cubic strontium tin oxide (Pm-3m) / r²SCAN / m*_DOS,e 0.23 m_0 / hole density-of-states effective mass 5.44 m_0 / minimum energy separation to the next conduction band for states near the CBM 3.59 eV / electron effective mass in the lightest direction 0.23 m_0 / maximum directional electron effective mass 0.23 m_0 / abs(Ec↑ − Ec↓) 0.00 eV